Crystal; System; Method; ZPE contribution to the activation energy [eV]; ZPE contribution to the reaction energy, taken to the separated products [eV]
silicon (100)-(2×1) surface passivated with one OH and one H per dimer, OH groups in a line on one side of the dimer row; "reaction O-H* + O-SiH2Cl* → (O)2SiH2* + HCl (later ligand exchange; following O-H* + SiH2Cl2 → O-SiH2Cl* + HCl; the grafted Si is bonded to one O of the surface), 1.18 nm² surface cell"; r2SCAN+rVV10; -0.01; -0.11